1. InKO2 [No. 166], (10-14) face: DFT-r2SCAN ionization energy 4.50 eV
2. CuMgInTe3 [I-42d], (110) surface: r2SCAN+rVV10 ionization energy 5.12 eV
3. Ag2GeSeS2 [No. 36], (100) face: r2SCAN+rVV10 ionization energy 5.75 eV
4. GaFe2AgTe4 [No. 121], (102) face: r2SCAN+rVV10 ionization energy 4.98 eV